Au1 La1 (space group Pm-3m), (110) facet, t_film = 5.3 Å by PBE => near-Fermi-level density of states (DOS, window half-width ≈ 0.2 eV) 1.143 states/eV per atom
Ag1 Bi1 O2 (space group R-3m) by MACE-MPA-0 (machine-learned potential) => bulk modulus B_0 76 GPa